Computed values

r2SCAN+rVV10 predicts that tin ditelluride (SnTe2) (P21/m) has a permittivity at 633 nm (ε1) of -4.2 and a permittivity at 633 nm (ε2) of 17. DFT (r2SCAN) gives Ga9Mg2Sn (P4/mmm) a states at the Fermi level of 0.35 per eV per atom.